Computed values

According to SOGGA, Na₂CsSb (space group Fm3̄m) (remark: doubtful) has a static k value of 24.1.
According to LDA, cubic ZnSe (+3% uniaxial strain parallel to [001]) (remark: doubtful) has a static k value of 10.2. In experiments on unstrained ZnSe (F-43m), the static permittivity is 9.1 (unclamped).